DFT results

* Ti3ReCo2 (P4/mmm): GGA-PBEsol elastic modulus C33 356.4 GPa, elastic modulus C44 60.02 GPa, ν_VRH 0.335, speed of sound (longitudinal, polycrystalline) 5.791 km/s, transverse sound velocity vt of the polycrystalline aggregate 2.884 km/s, θD^el 405.6 K
* TiTa2Al2 (P4/mbm): GGA-PBEsol elastic modulus C33 233.4 GPa, elastic modulus C44 143.4 GPa, ν_VRH 0.234, speed of sound (longitudinal, polycrystalline) 5.678 km/s, transverse sound velocity vt of the polycrystalline aggregate 3.346 km/s, θD^el 433.2 K
* ordered Sr0.5Ca1.5Zn (P4mm): r²SCAN elastic modulus C33 35.49 GPa, elastic modulus C44 15.82 GPa, ν_VRH 0.231, speed of sound (longitudinal, polycrystalline) 3.926 km/s, transverse sound velocity vt of the polycrystalline aggregate 2.323 km/s, θD^el 241.3 K
* Ca2Rh3Cd (R-3m): GGA-PBEsol elastic modulus C33 190.9 GPa, elastic modulus C44 40.40 GPa, ν_VRH 0.330, speed of sound (longitudinal, polycrystalline) 4.769 km/s, transverse sound velocity vt of the polycrystalline aggregate 2.403 km/s, θD^el 303.3 K
* Ba2SrAs2 (P-3m1): GGA-PBEsol elastic modulus C33 47.31 GPa, elastic modulus C44 18.93 GPa, ν_VRH 0.324, speed of sound (longitudinal, polycrystalline) 3.275 km/s, transverse sound velocity vt of the polycrystalline aggregate 1.673 km/s, θD^el 170.6 K
* CaIn2Si2 (P-3m1): GGA-PBEsol elastic modulus C33 70.22 GPa, elastic modulus C44 27.75 GPa, direction-averaged Drude plasma frequency 2.695 eV, ħω_p,ab 2.971 eV, ωp ∥ c 2.032 eV, ρ0λ averaged over transport directions 46.77 10⁻¹⁶ Ω m²
* LiAgAl2Se4 (I-42m): GGA-PBEsol elastic modulus C33 67.33 GPa, elastic modulus C44 19.39 GPa, ν_VRH 0.343, speed of sound (longitudinal, polycrystalline) 4.134 km/s, transverse sound velocity vt of the polycrystalline aggregate 2.024 km/s, θD^el 237.1 K
* Rb3CrO3F3 (R3): HISS elastic modulus C33 43.48 GPa, elastic modulus C44 13.68 GPa, ν_VRH 0.331, speed of sound (longitudinal, polycrystalline) 3.509 km/s, transverse sound velocity vt of the polycrystalline aggregate 1.765 km/s, θD^el 225.0 K
* AuBO2 (I-42d): GGA-PBEsol elastic modulus C33 299.5 GPa, elastic modulus C44 53.18 GPa, ν_VRH 0.406, speed of sound (longitudinal, polycrystalline) 5.172 km/s, transverse sound velocity vt of the polycrystalline aggregate 2.062 km/s, θD^el 329.7 K
* Zr6CN5 (P-31m): GGA-PBEsol elastic modulus C33 550.9 GPa, elastic modulus C44 120.9 GPa, ν_VRH 0.250, speed of sound (longitudinal, polycrystalline) 7.979 km/s, transverse sound velocity vt of the polycrystalline aggregate 4.608 km/s, θD^el 666.3 K
* Mg3Ga2O6 (R3m): GGA-PBEsol elastic modulus C33 244.9 GPa, elastic modulus C44 49.15 GPa, ν_VRH 0.358, speed of sound (longitudinal, polycrystalline) 7.148 km/s, transverse sound velocity vt of the polycrystalline aggregate 3.366 km/s, θD^el 505.2 K
* CsK2InCl6 (R3): GGA-PBEsol elastic modulus C33 18.10 GPa, elastic modulus C44 6.79 GPa, ν_VRH 0.351, speed of sound (longitudinal, polycrystalline) 2.932 km/s, transverse sound velocity vt of the polycrystalline aggregate 1.406 km/s, θD^el 145.5 K